Calculated properties

AuCoF6 [P-1, #2], two-dimensional (2D) nanosheet, 1L by PBEsol+DMFT -> largest lasting moment of a d shell in the paramagnet 3.776 μB, largest instantaneous moment of a d shell 3.804 μB
Ta2W2S7Se [Cm] by HSE06+D3(BJ) -> density of states within about 0.4 eV of the Fermi level 0.155 states/eV per atom
GePt8(001) [I4/mmm, #139], 5.9 Å slab by HSE06 -> density of states within about 0.2 eV of the Fermi level 0.627 states/eV per atom
AgAu7Pd2Pt [Cm, #8] by r²SCAN -> mean distance from Au to its 12 nearest neighbours 2.879 Å, mean distance from Pt to its 12 nearest neighbours 2.862 Å
B2CrGaO6 [R-3, #148], silicon on the boron site (Si_B), 1 out of 8 by r²SCAN -> lattice constant a 4.622 Å, lattice constant c 14.35 Å, mean distance from the doped site to its 3 nearest neighbours 1.652 Å, change in volume per atom 2.377 %
BaCuSe2(001) [P4/nmm, #129], 9.4 Å slab by r²SCAN -> mean distance to the nearest neighbour 2.662 Å, distance between the film's outermost nuclei 6.804 Å, shortest distance between two atoms 2.387 Å
Sc7Si2Te2 [Imm2, #44], indium on the silicon site (In_Si), 1 out of 6 by r2SCAN+D3(BJ)-ATM+SOC -> density of states within about 0.4 eV of the Fermi level 0.904 states/eV per atom
MnPt2Zr(100) [I4/mmm, #139], 6.0 Å slab by PBEsol+DMFT -> largest lasting moment of a d shell in the paramagnet 4.068 μB, largest instantaneous moment of a d shell 4.127 μB
S2SeTe2Zn5(100) [I-4m2, #119], 4.0 Å slab by HISS (remark: doubtful: it includes the strain energy of another functional's geometry) -> surface energy 0.29 J/m2
CrNa2O4Sc [P2/m, #10], neutral oxygen-site vacancy (V_O) (3-fold site), 32-atom supercell, referenced to the pure elements by SCAN (remark: doubtful: it includes the strain energy of another functional's geometry) -> formation energy 6.28 eV
Ba2CaSr3 [Amm2, #38] by LDA -> formation energy 0.02 eV/atom
AgAlSe2 [R-3m], (10-10) surface, 6.4 Å film by HSE06 -> electron affinity 4.44 eV
CaAg3In [I4mm] by PET-OMAD-S (machine-learned potential) -> formation energy -0.16 eV/atom
GaN2Y(11-20) [P3m1, #156], 7.0 Å slab by rVV10 -> ionization energy 3.91 eV
CoSnY [Pnma, #62] by r²SCAN -> density of states within about 0.4 eV of the Fermi level 0.663 states/eV per atom
Cu2Y3Zn4, (001) surface slab, about 8 Å thick, orientation given in the ordered crystal's axes, with lutetium in place of the outermost yttrium by HSE06 -> density of states within about 0.2 eV of the Fermi level 0.727 states/eV per atom